First-principles data

DFT-PBEsol run on TiAg₄Al (Cmmm) finished: computed band-gap energy = 0.00 eV
r2SCAN+rVV10 run on Co₃Cu₄(112̄0) (R3m), 6.2 Å slab (remark: doubtful: it includes the strain energy of another functional's geometry) finished: surface energy = 2.42 J m-2
DFT (LDA) run on Ni3Sn (P63/mmc), Sb substituting for Sn, 1 in 6 (remark: doubtful: it includes the strain energy of another functional's geometry) finished: substitution energy E_sub = 0.03 eV
DFT-PBEsol run on Co2AuAgSn4 (P2/m), neutral Co-on-Sn antisite (next to 2 Ag, 1 Au, 3 Co and 3 Sn), 32-atom cell, from the pure elements finished: formation energy = 2.07 eV
rVV10 run on FeTa₂S₆ (C2/m), two-dimensional structure, 2-layer finished: total magnetic moment per atom = 0.23 Bohr magnetons per atom
BEEF-vdW run on Al6P5Sb (C2), (100) surface, 5.9 Å film finished: computed minimum direct band gap = 0.275 eV
BEEF-vdW run on Fe₂IrCo₂NiGa₂ (P4̄m2), Vac_{Ir}[0], 32-atom supercell finished: DOS near EF (about ±0.4 eV) = 0.665 states/eV per atom, spin polarisation in the vicinity of the Fermi level = -39.34 %, net spin magnetic moment per cell = 32.97 μ_B, maximum local spin moment = 2.753 μ_B
DFT-r2SCAN run on NaRhF6 (Fm-3m), (001) surface, 12.5 Å film (remark: doubtful: the run may have ended in a false, metastable or unconverged electronic or spin state) finished: computed band-gap energy = 0.00 eV
DFT-r2SCAN run on Na₂SrSnCl₆ (R3), Ca_{Na} (site 1 of 2), 1/8 substitution finished: lattice constant a = 7.282 Å, unit-cell parameter c = 18.41 Å, doped-site bond distance d_avg, averaged over the 6 nearest neighbours = 2.738 Å, volume change per atom = -0.172 %
r2SCAN+SOC run on La3Ir2PtSn3 (P-62m), (10-10) surface, 19.4 Å film (remark: doubtful: it includes the strain energy of another functional's geometry) finished: surface energy = 1.12 J m-2
SevenNet-0 (machine-learned potential) run on UReB₄ (Cmmm) finished: E_f = -0.57 eV per atom
rVV10 run on USb (Pm3̄m) finished: total magnetic moment per atom = 1.46 Bohr magnetons per atom
rVV10 run on Tl2PdFBr3 (Amm2), I substituting for Br (site 1 of 2), 1 in 12 finished: substitution energy E_sub = 0.30 eV
DFT-PBEsol run on ZrPtZnIn, slab model of the (110) surface, t ≈ 9 Å, outermost In atoms replaced with Sn finished: computed band-gap energy = 0.00 eV
DFT-HSE06 run on Zr₂AuAg(100) (I4/mmm), 6.3 Å slab (remark: doubtful) finished: DOS near EF (about ±0.2 eV) = 0.926 states/eV per atom
SG4 run on MgHfNiCu(110) (F4̄3m), 8.8 Å slab finished: E_vac − EF = 3.83 eV
PET-OMat-S (machine-learned potential) run on CoPtNi₃Al₃ (P4mm) finished: E_f = -0.52 eV per atom
DFT-PBEsol run on ZrMoCr₂C₂ (P4mm) finished: DOS near EF (about ±0.4 eV) = 0.608 states/eV per atom, polycrystalline shear modulus in the Voigt-Reuss-Hill approximation = 146.0 GPa, Young's modulus E in the Hill approximation = 369.1 GPa, second-order elastic constant C11 = 430.1 GPa, second-order elastic constant C12 = 235.2 GPa, second-order elastic constant C13 = 128.4 GPa
DFT-r2SCAN run on Ge₂SiN₄ (I4₁/amd) finished: computed max. energy gap near EF = 2.233 eV, computed highest occupied to lowest unoccupied eigenvalue gap = 2.233 eV
HSEsol run on spinel MgIn₂Se₄ finished: computed max. energy gap near EF = 1.860 eV, computed highest occupied to lowest unoccupied eigenvalue gap = 1.860 eV
DFT-PBEsol run on HoNi2Ge2 (I4/mmm) (remark: not the ground state) finished: total magnetic moment per atom = 0.73 Bohr magnetons per atom
DFT-r2SCAN run on Ag2SiS3 (Cmc21), Fe substituting for Si, 1 in 6 finished: substitution energy E_sub = 1.31 eV
DFT-PBEsol run on MnNi₆Sb (P6̄m2), Ag_{Ni} (site 2 of 2), 1/18 substitution (remark: not the ground state) finished: lattice constant a = 5.133 Å, unit-cell parameter c = 4.160 Å, doped-site bond distance d_avg, averaged over the 12 nearest neighbours = 2.619 Å, volume change per atom = 2.728 %
DFT-HSE06 run on Ti₆C₃N₂(110) (C2/m), 4.3 Å slab finished: E_vac − EF = 2.91 eV
SCAN+rVV10 run on HfZrSn2S8 (I-4m2), (100) surface, 12.5 Å film finished: ionization energy = 6.27 eV
DFT-PBEsol run on V₂Pd₃(001) (Cmcm), 8.7 Å slab finished: DOS near EF (about ±0.2 eV) = 1.231 states/eV per atom
DFT-PBEsol run on YAuAgAl(110) (F4̄3m), 9.5 Å slab finished: DOS near EF (about ±0.2 eV) = 0.524 states/eV per atom
DFT-r2SCAN run on RuIrCu (P4/nmm), (100) surface, 10.7 Å film finished: DOS near EF (about ±0.2 eV) = 0.896 states/eV per atom
DFT-r2SCAN run on zircon ScVO₄, Li_{V}, 1/8 substitution finished: net spin magnetic moment per cell = 4 μ_B, maximum local spin moment = 0.803 μ_B
DFT-PBEsol run on L21 NbCo₂Al(110), 4.2 Å slab finished: total magnetic moment per atom = 0.00 Bohr magnetons per atom
DFT-r2SCAN run on Cs2CaCl2I2 (I4/mmm), Se substituting for I, 1 in 10 finished: substitution energy E_sub = 2.57 eV
DFT-r2SCAN run on β-W, Ag_{W} (14-fold site), x_Ag = 12.5% finished: doped-site bond distance d_avg, averaged over the 14 nearest neighbours = 2.943 Å, volume change per atom = 0.595 %